Compound  System  Functional  Bader charge on Mo in the ground state [e]  Q_Bader of Mo (final state, incl. core-hole charge) [e]
Mo(110) (clean surface)  surface Mo atom (bonded to 10 Mo, and to N of the adsorbate; 0.1 Å above the adsorbate-free surface's top heavy atom) beside intact adsorbed NEt3, coverage 0.89 per nm²  r²SCAN on r²SCAN+rVV10 geometries  0.16  -0.27